Computed values

scandium sesquisulfide (space group No. 70), vacancy on the S sublattice (V(S)), 16e (0.37, 0.12, 0.12); r2SCAN with HSE06 band edges (remark: further charges may be stable); (2+/+) level relative to the valence band maximum 1.91 eV; (2+/+) level's depth below the conduction band minimum 0.08 eV; (+/0) level relative to the valence band maximum 1.97 eV; (+/0) level's depth below the conduction band minimum 0.02 eV
diantimony trioxide (space group No. 56), interstitial H (H(i)); r2SCAN with HSE06 band edges; (+/-) level relative to the valence band maximum 2.23 eV; (+/-) level's depth below the conduction band minimum 0.96 eV
TlHgGaF6 (space group P312), Ga on Hg's site; r2SCAN with HSE06 band edges (remark: further charges may be stable); (+/0) level relative to the valence band maximum 1.84 eV; (+/0) level's depth below the conduction band minimum 2.05 eV
O2RbTm (space group No. 166), antisite Rb on the Tm sublattice (Rb(Tm)); r2SCAN with HSE06 band edges (remark: further charges may be stable; 4f levels left out); (-/2-) level relative to the valence band maximum 1.74 eV; (-/2-) level's depth below the conduction band minimum 3.42 eV